Simulation summary

transition state of the gas-phase protolysis Cu(dmap)2 + HN(CH3)2 → Cu(N(CH3)2)(dmap) + Hdmap, doublet path; Hdmap: 1-dimethylamino-2-propanol, dmap: 1-dimethylamino-2-propoxide | ωB97X-D3(BJ) | breaking Cu–O bond length: 2.11 angstrom | MBO of the breaking Cu–O bond: 0.50 | breaking H–N bond length: 1.34 angstrom | MBO of the breaking H–N bond: 0.36 | distance between the Cu and N atoms of the bond being made: 2.00 angstrom | MBO of the forming Cu–N bond: 0.63
the reactant complex of the gas-phase ligand exchange Cu(P(CH3)3)(acac) + Zn(C2H5)2 → Cu(P(CH3)3)(C2H5) + Zn(C2H5)(acac), singlet; acac: acetylacetonate | ωB97X-D3(BJ) | Cu–O separation for the bond that undergoes scission in the reaction: 1.99 angstrom | Mayer bond order (MBO) of the Cu–O bond cleaved during the reaction: 0.76 | Zn–C separation for the bond that undergoes scission in the reaction: 1.98 angstrom | Mayer bond order (MBO) of the Zn–C bond cleaved during the reaction: 0.96 | Cu–C separation for the bond created by the reaction: 3.54 angstrom | Mayer bond index of the Cu-C bond that the reaction creates: 0.00
product complex of the gas-phase ligand exchange Cu(dmap)2 + AlH(CH3)2 → CuH(dmap) + Al(dmap)(CH3)2, doublet; dmap: 1-dimethylamino-2-propoxide | ωB97X-D3(BJ) | Cu–O separation for the bond that undergoes scission in the reaction: 1.96 angstrom | Mayer bond order (MBO) of the Cu–O bond cleaved during the reaction: 0.36 | Al–H separation for the bond that undergoes scission in the reaction: 4.27 angstrom | Mayer bond order (MBO) of the Al–H bond cleaved during the reaction: 0.00 | Cu–H separation for the bond created by the reaction: 1.54 angstrom | Mayer bond index of the Cu-H bond that the reaction creates: 0.97
transition state of the gas-phase silylation Cu(P(CH3)3)(acac) + Si2H6 → Cu(P(CH3)3)(SiH3) + SiH3OC(CH3)(CHC(CH3)(O)), singlet path; acac: acetylacetonate | ωB97X-D3(BJ) | breaking Cu–O bond length: 2.13 angstrom | MBO of the breaking Cu–O bond: 0.35 | breaking Si–Si bond length: 2.81 angstrom | Mayer BO (Si-Si, breaking): 0.36 | distance between the Cu and Si atoms of the bond being made: 2.33 angstrom | MBO of the forming Cu–Si bond: 0.72
gas-phase ligand exchange Cu(P(CH3)3)(acac) + Al(CH3)3 → Cu(P(CH3)3)(CH3) + Al(acac)(CH3)2, acac: acetylacetonate | ωB97X-D3(BJ) | first reactant's reacting Cu–O bond length: 1.99 angstrom | Mayer's bond order for the reacting copper-oxygen bond in the first-listed reactant: 0.83 | Cu partial charge in the first reactant (Hirshfeld scheme): 0.29 e | Al–C bond length (reacting bond, second reactant): 1.96 angstrom | Mayer bond order of the reacting Al-C bond in the second reactant: 1.05 | Hirshfeld atomic charge q(Al) in the second reactant: 0.59 e